Simulation summary

InHgCsBr₆ (P312)
functional: r2SCAN
a: 7.119 Å
cell length c: 8.244 Å
calculated density: 4.258 g/cm^3
⟨d_NN⟩: 2.819 Å

Pb₂HfGeO₈ (Cmm2)
functional: PBEsol
formation energy: -1.7 eV/atom

La2CuGe (Fm-3m)
functional: HSE06
lowest zone-center optical phonon frequency (negative if imaginary): 68.99 1/cm

NiRu₂W (P4/mmm), +2% uniaxial deformation along [001], cell otherwise fixed
functional: WC
calculated band gap: 0.0 eV

SrCaZnBi2 (Cmc21)
functional: HSE06
calculated band gap: 0.4 eV

RuV₂ (P3̄m1)
functional: HSE06
volume per atom: 13 A^3/atom

trigonal GeSb₄Te₇, -0.75% strain applied along the [112̄0] axis
functional: rVV10
remark: without LO-TO splitting
highest Γ-point phonon frequency: 160 1/cm

Sn3N4 (R-3m)
functional: r2SCAN
remark: doubtful; without LO-TO splitting
highest Γ-point phonon frequency: 656 1/cm

RbKTl2Br3Cl (Pm)
functional: LDA
enthalpy of mixing ΔH_mix from the P2/m end members RbKTl₂Cl₄ and RbKTl₂Br₄: 4.167 meV atom⁻¹

C5Si3 (Amm2)
functional: PBEsol
volume per atom: 10 A^3/atom

pyrite-type SiAs2 (Pa-3)
functional: r2SCAN
bulk modulus: 90 GPa

Mg₂SrNSb (P4/mmm)
functional: PET-OMAD-S (machine-learned potential)
remark: doubtful: the cell and its end members may not have kept one structure
enthalpy of mixing ΔH_mix from the Pm3̄m end members Sr₃NSb and Mg₃NSb: 90.83 meV atom⁻¹

InTi₃ (P4/mmm)
functional: optB88-vdW
volume per atom: 18 A^3/atom

Rb2HgGeSe4 (I-42m)
functional: SCAN+rVV10
volume per atom: 29 A^3/atom

B20 AlPt (P2₁3), +2.4% strain applied along the [111] axis
functional: TPSS
N(E) within ~0.2 eV of E_F: 0.214 states/eV per atom
strain energy per atom: 5.145 meV atom⁻¹
σ_uniaxial (tensile > 0): 4.621 GPa

Zn₂SnMgTe₄ (I4̄)
functional: BEEF-vdW
average electron effective mass: 0.33 m0